L12 NbZn₃
functional: r2SCAN+rVV10
E_f: -0.21 eV/atom